First-principles data

## gas-phase dissociation HfCpCl2 → HfCpCl + Cl
PBE0-D3(BJ)//ωB97X-D3(BJ) results
remark: not checked against measurements; a ground state's spin is unsure
bond strength (BDE, 0 K): 5.24 eV

## gas-phase dissociation BH(NMe2) → BH + NMe2
PBE0-D3(BJ)//ωB97X-D3(BJ) results
remark: not checked against measurements
bond strength (BDE, 0 K): 4.90 eV

## loss of OH from Sr(OH)2 to give Sr(OH) in the gas phase
B2GP-PLYP-D3(BJ)//ωB97X-D3(BJ) results
remark: not checked against measurements
bond strength (BDE, 0 K): 4.41 eV

## loss of SiH3 from Sn(SiH3)2 to give Sn(SiH3) in the gas phase
ωB97M-V//ωB97X-D3(BJ) results
remark: not checked against measurements
bond strength (BDE, 0 K): 2.23 eV

## the gas-phase dissociation MoCpCl(CO) → MoCl(CO) + Cp
ωB97M-V//ωB97X-D3(BJ) results
remark: not checked against measurements
bond strength (BDE, 0 K): 3.76 eV

## reaction GeF(NH2)2(g) → Ge(NH2)2(g) + F(g)
ωB97M-V//ωB97X-D3(BJ) results
remark: not checked against measurements
bond strength (BDE, 0 K): 3.22 eV

## reaction GaFI2(g) → GaI2(g) + F(g)
CCSD(T)//ωB97X-D3(BJ) results
remark: not checked against measurements
bond strength (BDE, 0 K): 5.14 eV

## reaction HOCH2CH2OH(g) → HOCH2CH2O(g) + H(g), parent molecule: ethylene glycol
r²SCAN-D4//ωB97X-D3(BJ) results
remark: not checked against measurements
bond strength (BDE, 0 K): 4.17 eV

## reaction SbFCl(g) → SbF(g) + Cl(g)
PBE0-D3(BJ)//ωB97X-D3(BJ) results
remark: not checked against measurements
bond strength (BDE, 0 K): 3.36 eV

## gas-phase dissociation SeH(OMe) → Se(OMe) + H
ωB97M-V//ωB97X-D3(BJ) results
remark: not checked against measurements
bond strength (BDE, 0 K): 2.92 eV

## the gas-phase dissociation SiHFBr2 → SiFBr2 + H
CCSD(T)//ωB97X-D3(BJ) results
remark: not checked against measurements
bond strength (BDE, 0 K): 3.93 eV

## the gas-phase dissociation AlMe2(CF3) → AlMe(CF3) + CH3
B2GP-PLYP-D3(BJ)//ωB97X-D3(BJ) results
remark: not checked against measurements
bond strength (BDE, 0 K): 3.49 eV

## gas-phase dissociation SeMeCl → SeMe + Cl
B2GP-PLYP-D3(BJ)//ωB97X-D3(BJ) results
remark: not checked against measurements
bond strength (BDE, 0 K): 2.54 eV

## reaction CrOF2(g) → CrOF(g) + F(g)
r²SCAN-D4//ωB97X-D3(BJ) results
remark: not checked against measurements
bond strength (BDE, 0 K): 5.13 eV

## the gas-phase dissociation HNsBu2 → NsBu2 + H, parent molecule: di-sec-butylamine
r²SCAN-D4//ωB97X-D3(BJ) results
remark: not checked against measurements
bond strength (BDE, 0 K): 3.66 eV

## the gas-phase dissociation TiF4(thf) → TiF4 + THF, thf: tetrahydrofuran
r²SCAN-D4//ωB97X-D3(BJ) results
remark: not checked against measurements
bond strength (BDE, 0 K): 0.74 eV

## loss of NH3 from BF3(NH3) to give BF3 in the gas phase
B2GP-PLYP-D3(BJ)//ωB97X-D3(BJ) results
remark: not checked against measurements
bond strength (BDE, 0 K): 0.81 eV

## the gas-phase dissociation W(PF3)3 → W(PF3)2 + PF3
ωB97M-V//ωB97X-D3(BJ) results
remark: not checked against measurements
bond strength (BDE, 0 K): 2.73 eV

## loss of CO from Fe(CO)4(PH3) to give Fe(CO)3(PH3) in the gas phase
r²SCAN-D4//ωB97X-D3(BJ) results
remark: not checked against measurements; the double hybrid and the other functionals disagree; a ground state's spin is unsure
bond strength (BDE, 0 K): 1.88 eV

## reaction CHF2OCH3(g) → CH3OCHF(g) + F(g), parent molecule: difluoromethyl methyl ether
PBE0-D3(BJ)//ωB97X-D3(BJ) results
remark: not checked against measurements
bond strength (BDE, 0 K): 5.16 eV

## loss of OH from Ga(OH)3 to give Ga(OH)2 in the gas phase
B2GP-PLYP-D3(BJ)//ωB97X-D3(BJ) results
remark: not checked against measurements
bond strength (BDE, 0 K): 4.35 eV

## gas-phase dissociation PhPO3H2 → Ph + PO(OH)2, parent molecule: phenylphosphonic acid
PBE0-D3(BJ)//ωB97X-D3(BJ) results
remark: not checked against measurements
bond strength (BDE, 0 K): 4.22 eV

## loss of CO from FeCl(CO)3 to give FeCl(CO)2 in the gas phase
r²SCAN-D4//ωB97X-D3(BJ) results
remark: not checked against measurements; a ground state's spin is unsure
bond strength (BDE, 0 K): 1.26 eV

## gas-phase dissociation Au(PMe3) → Au + PMe3
CCSD(T)//ωB97X-D3(BJ) results
remark: not checked against measurements
bond strength (BDE, 0 K): 1.39 eV